First-principles data

[HSE06] CsLiF2 in C2/c: computed E_gap = 8.7 eV
[r2SCAN] CoMnN2 in No. 33: formation energy = -0.2 eV atom⁻¹
[r2SCAN] BaO6OsRb2 in No. 225: net spin moment = 0.0 Bohr magnetons per atom
[r2SCAN+rVV10] IrAsTe in P213: electron effective mass = 0.89 m_0